DFT results

Task: estimate the DFT-PBE result for schreibersite (triiron phosphide).
Answer: aggregate shear modulus 75.5 GPa, isotropic Young's modulus 199 GPa, polycrystalline Poisson's ratio ν 0.320, elastic constant C11 251 GPa, elastic constant C12 166 GPa and elastic constant C13 133 GPa

Q: What does BEEF-vdW give for scheelite-type lithium lutetium fluoride?
A: The a-axis length is 5.216 Å and the length of lattice vector c is 10.773 Å.
When it is measured, a = 5.132, c = 10.59 Å (scheelite type).